First-principles data

MgCd5S6 [P31m] by PBEsol+D3 -> CdS–MgS mixing energy (P63mc endmembers as reference) 0.883 meV/atom